The (010) surface of Nb2As3P [Cm] (8.3 Å film) was studied in rev-vdW-DF2 (remark: doubtful: it includes the strain energy of another functional's geometry), where its surface energy σ equals 1.86 J/m2.

V_Sn^0 in trigonal SnSi5 [P3m1] (periodic cell with 24 atoms) was studied in DFT (LDA), where its max. atomic spin moment ms equals 0.000 μB.

Within DFT-PBE, W_In (site 2 of 2) in rhombohedral ScIn2GaO6 [R3] (1 in every 8 substituted) is found to have a net spin magnetisation per cell of 2.927 μB.

Within DFT-PBE, trigonal germanium disulfide(10-10) surface [P3_221] (slab thickness = 11.5 Å) is found to have a surface energy σ of -0.09 J/m2.

The (001) surface of PdSe2 [Pa-3] (9.4 Å film) was studied in DFT-PBE, where its nearest-neighbor distance averaged over all atoms equals 2.474 angstrom, its geometric slab thickness excluding atomic radii equals 7.884 angstrom and its shortest interatomic distance equals 2.401 angstrom.

Co_Au in fcc gold (6.25% Co doping) was studied in WC, where its density of states N(E) averaged over approximately EF ± 0.4 eV equals 0.477 states/eV per atom, its spin polarization around the Fermi energy equals -38.46 %, its net spin magnetisation per cell equals 1.841 μB and its max. atomic spin moment ms equals 1.838 μB.

V_Ta^0 in monoclinic scandium tantalate [C2/c] (relative to the pure elements, supercell of 24 atoms) was studied in DFT-PBE, where its E_f equals 16.47 eV.

A neutral Te-on-Cu antisite in chalcopyrite CuGaTe2 [I-42d] (32-atom cell, from the pure elements) was studied in DFT-r2SCAN (remark: doubtful: it includes the strain energy of another functional's geometry), where its E_f equals 2.47 eV.

Au substituting for Ir (site 1 of 2) in Ir3Co5 [Fmm2] (under -3.6% of biaxial strain in the (100) plane ({11-20} on the underlying hexagonal axes), 16.7% Au) was studied in revTPSS, where its density of states N(E) averaged over approximately EF ± 0.4 eV equals 1.074 states/eV per atom, its spin polarization around the Fermi energy equals -17.65 %, its net spin magnetisation per cell equals 17.39 μB and its max. atomic spin moment ms equals 1.774 μB.

Within DFT (LDA), cubic iron(110) surface [Fm-3m] (slab thickness = 6.0 Å) (remark: doubtful) is found to have a density of states N(E) averaged over approximately EF ± 0.2 eV of 1.961 states/eV per atom.

monoclinic Sc5AlN6(100) surface [C2/m] (slab thickness = 9.4 Å) was studied in DFT-PBE, where its electron affinity equals 2.61 eV.

Within DFT-PBE, V_O^0 (next to 2 Hf) in tetragonal Ba2ZrHfO6 [P4/mmm] (relative to the pure elements, supercell of 30 atoms) (remark: doubtful: it includes the strain energy of another functional's geometry) is found to have an E_f of 6.77 eV.

orthorhombic calcium magnesium silicide(010) surface [Pnma] (slab thickness = 8.8 Å) was studied in DFT-r2SCAN, where its electron affinity equals 2.90 eV.

W_Nb in triclinic KLi4NbO5 [P-1] (1 in every 4 substituted) was studied in DFT-PBEsol, where its length of lattice vector a equals 5.756 angstrom, its lattice parameter b equals 5.872 angstrom, its unit-cell parameter c equals 8.155 angstrom, its doped-site bond distance d_avg, averaged over the 5 nearest neighbours equals 1.960 angstrom and its volume change per atom equals -0.282 %.

Within LDA (VWN), the (10-10) surface of PtAu [R-3m] (6.6 Å film) (remark: doubtful: it includes the strain energy of another functional's geometry) is found to have a surface energy σ of 1.78 J/m2.

Within DFT-PBEsol, orthorhombic Fe2CoCu(110) surface [Pmmm] (slab thickness = 4.2 Å) is found to have a net magnetization of 1.85 Bohr magnetons per atom.